{"formula": "barium zirconium titanium oxide (Ba2ZrTiO6)", "sg": "Amm2", "xc": "LDA", "computed direct gap Eg,dir [eV]": 2.945}
{"formula": "NaMgBO3", "sg": "C2/c", "xc": "PBEsol", "modulus of rigidity (Hill average) [GPa]": 33.66, "Hill Young's modulus EH [GPa]": 90.77, "Poisson's ratio (Voigt–Reuss–Hill average)": 0.348, "longitudinal sound speed in the polycrystalline material [km s⁻¹]": 7.014, "aggregate shear-wave velocity VS [km s⁻¹]": 3.383}
{"formula": "wurtzite silicon carbide", "xc": "HSE06", "computed direct gap Eg,dir [eV]": 5.019, "lab value": "SiC (3C, F-43m): smallest direct gap 6.0 eV (298 K)"}
{"formula": "GeSnO4", "sg": "P-6m2", "xc": "rigid-ion Morse (force field)", "cell volume per atom [Å3/atom]": 24.7}